| Compound | Space group | Method | Result |
|---|---|---|---|
| BiScSe₃ | R3m, #160 | r²SCAN+rVV10 | bulk modulus K 36 GPa |
| CoMn₂O₆ | C2/m, #12 | r²SCAN+U+rVV10 | site-projected magnetic moment of Co 1.15 μB; site-projected magnetic moment of Mn 2.68 μB |
| PdPtCuSn | F-43m | r2SCAN meta-GGA | 4d-projected local density of states at the Fermi level per eV per palladium atom 0.27; 5d-projected local density of states at the Fermi level per eV per platinum atom 0.31; 3d-projected local density of states at the Fermi level per eV per copper atom 0.12; 5s-projected local density of states at the Fermi level per eV per tin atom 0.074; 5p-projected local density of states at the Fermi level per eV per tin atom 0.43 |
| SrAcGaS₄ | P2₁/m, #11 | r²SCAN+rVV10 | E(VB) − E(VB−1) 0.26 eV |
| SrIr₆SiAs₃ | P6̄m2, #187 | r2SCAN meta-GGA | density of states at the Fermi level 0.39 per eV per atom |
| Tl₃In(AsO₄)₂ | C2/m, #12 | r²SCAN shifted to the HSE06 gap | n(0) 2.07; high-frequency dielectric constant 4.30; refractive index n (λ = 589 nm) 2.15; Δn (long-wavelength limit) 0.085; birefringence at 589 nm 0.102; Abbe number Vd 19 |
| K2SrMgCl6 | P21/c | r²SCAN+rVV10 | K 3p orbital occupancy per atom 6.0; band center ε_3p − E_VBM of occupied K states -10.90 eV; Cl 3p orbital occupancy per atom 5.8; band center ε_3p − E_VBM of occupied Cl states -0.86 eV |
| NaCoNp₂O₈ | Cmmm, #65 | r²SCAN shifted to the HSE06 gap | theoretical onset–gap separation (E_onset − E_gap) 0.22 eV; direct optical absorption onset E_onset at 10 μm⁻¹ 3.29 eV; optical absorption coefficient for vertical transitions at a wavelength of 589 nm 0.00 per μm; η_max of an ideal 0.5 μm thick solar cell (direct transitions only) 8.8 % |
| La₃FeAu | C2/m, #12 | r2SCAN meta-GGA | magnetization M 0.00 μB per atom |
| BaNi₄As₂ | Cmmm, #65 | r2SCAN meta-GGA | mean Bader basin volume V_Bader of Ba 25.4 Å3; mean Bader basin volume V_Bader of Ni 12.4 Å3; mean Bader basin volume V_Bader of As 22.2 Å3 |
| YNi₂PaO₆ | P2₁/c, #14 | r²SCAN+U | zz component of the Y electric-field-gradient tensor in its principal axis system 9.90 ×10²¹ V/m²; asymmetry parameter of the electric field gradient at Y 0.53; zz component of the Ni electric-field-gradient tensor in its principal axis system 3.78 ×10²¹ V/m²; asymmetry parameter of the electric field gradient at Ni 0.12; magnitude of the Ni quadrupole coupling constant 14.8 MHz; highest nuclear quadrupole resonance frequency of nickel 7.41 MHz |
| CaTa4O8 | Cm | r2SCAN meta-GGA | unscreened plasma frequency 1.89 eV; √⟨v_F²⟩ 3.65 ×10⁵ m/s; product of resistivity and mean free path 52.5 ×10⁻¹⁶ Ω m²; lowest Drude plasma frequency 1.28 eV; ħω_p (max) 2.31 eV; ρλ product along the best axis 39.2 ×10⁻¹⁶ Ω m² |
| Na2CoGa2O6 | C2/m | r²SCAN+U | average Bader charge of Na 0.88 e; average Bader charge of Co 1.67 e; average Bader charge of Ga 1.96 e; average Bader charge of O -1.22 e |
| tetragonal CaFeAsF | - | r²SCAN shifted to the HSE06 gap | theoretical onset–gap separation (E_onset − E_gap) 0.00 eV; direct optical absorption onset E_onset at 10 μm⁻¹ 1.63 eV; optical absorption coefficient for vertical transitions at a wavelength of 589 nm 5.5 per μm; η_max of an ideal 0.5 μm thick solar cell (direct transitions only) 32.3 % |
| Sc₂H₂BrCl₃ | P3m1, #156 | HSE06 hybrid DFT | theoretical band gap 3.93 eV |
| K2Ca2Ge2O7 | P-31m | r²SCAN shifted to the HSE06 gap | direct optical absorption onset E_onset at 1 μm⁻¹ 5.72 eV; theoretical onset–gap separation (E_onset − E_gap) 0.09 eV; direct optical absorption onset E_onset at 10 μm⁻¹ 6.37 eV; optical absorption coefficient for vertical transitions at a wavelength of 589 nm 0.00 per μm; η_max of an ideal 0.5 μm thick solar cell (direct transitions only) 0.0 % |
| Pt2Cu3Au2 | C2/m | r2SCAN meta-GGA | theoretical band gap 0.00 eV |
| RbH₂PO₃S | Cm, #8 | r²SCAN shifted to the HSE06 gap | n(0) 1.66; high-frequency dielectric constant 2.76; refractive index n (λ = 589 nm) 1.68; Δn (long-wavelength limit) 0.124; birefringence at 589 nm 0.133; Abbe number Vd 46 |
| Rb₃TaF₇ | Cm, #8 | r2SCAN meta-GGA | Js 0.054 T |
| Ba₂Cu₃CmO₆ | P4/mmm, #123 | r²SCAN+U | mean Bader basin volume V_Bader of Ba 23.8 Å3; mean Bader basin volume V_Bader of Cu 13.9 Å3; average QTAIM atomic volume of Cm 15.9 Å3; mean Bader basin volume V_Bader of O 12.5 Å3 |
| C₄H₈MnN₂O₆ | C2/c, #15 | HSE06 hybrid DFT | theoretical direct band gap 4.89 eV |
| Tb2Re3Si5 | P4/mnc | r2SCAN meta-GGA | average Bader charge of Tb 1.57 e; average Bader charge of Re -0.81 e; average Bader charge of Si -0.14 e |
| B2 WMo | - | r2SCAN meta-GGA | density of states at the Fermi level 0.45 per eV per atom |
| YMnCuGe₂ | I4̄m2, #119 | r2SCAN meta-GGA | mean Bader basin volume V_Bader of Y 16.0 Å3; mean Bader basin volume V_Bader of Mn 13.5 Å3; mean Bader basin volume V_Bader of Cu 14.8 Å3; mean Bader basin volume V_Bader of Ge 21.4 Å3 |
| K₃Y₂ScS₆ | C2/m, #12 | r²SCAN+rVV10 | V/N 24.6 Å³/atom |
| Mg2Ru2Sn | P4/mbm | r2SCAN meta-GGA | real permittivity ε′ at 633 nm 10; imaginary permittivity ε″ at 633 nm 17 |
| ZrMnNiSi₂ | I4̄m2, #119 | r2SCAN meta-GGA | magnetization M 0.00 μB per atom |
| V₆O₁₃ | C2/m, #12 | HSE06 hybrid DFT | maximum magnitude of the atomic-sphere moment μ(V) 0.82 μB; maximum magnitude of the atomic-sphere moment μ(O) 0.23 μB |
| TlNiSbCl₆ | P312, #149 | r²SCAN+U+rVV10 | ΔE to next VB (same spin) 0.10 eV |
| Eu₂FeSbO₇ | Imma, #74 | r²SCAN+U | Eu spin moment magnitude (with SOC) 5.94 μB; Fe spin moment magnitude (with SOC) 4.01 μB; net spin moment μS from a spin-orbit calculation 11.95 μB per formula unit |
| BaSrCa2In2 | P-3m1 | r2SCAN meta-GGA | bulk modulus K 20 GPa |
| Y₂Cu₄AlGe₃ | P4̄m2, #115 | r2SCAN meta-GGA | real permittivity ε′ at 633 nm 3.1; imaginary permittivity ε″ at 633 nm 18 |